Computed values

* Cr3 Rh7(110) in #12, 14.4 Å film: MACE-MPA-0 (machine-learned potential) (remark: not the ground state) specific surface energy 2.43 J m⁻²
* Sc6PtCu5 in Cmmm, (010) surface, 13.6 Å film: rMS-RPBEl density of states within about 0.2 eV of the Fermi energy 0.768 states/eV per atom
* Br1 F2 K1 Pb1(100) in #63, 8.9 Å film: HSE CBM depth below vacuum 1.93 eV
* Al2 Cu1 Ni1 Pt2 in #160: GGA-PBEsol density of states within about 0.4 eV of the Fermi energy 0.572 states/eV per atom